crystal & case & functional & remark & ²⁵Mg isotropic hyperfine coupling constant [MHz] & anisotropic ²⁵Mg hyperfine coupling constant b (A∥ = a + 2b) [MHz] \\
\hline
MgO & Hg-on-Mg substitution, charge -1, spin 1/2, about Oh symmetry, nucleus: Mg with 6 O at 2.08 to 2.10 Å, 5.95 Å from the atom with the most spin, mean of 12 alike & r2SCAN on HSE06 geometries & the isotropic part lacks core polarization & -0.93 & -0.02 \\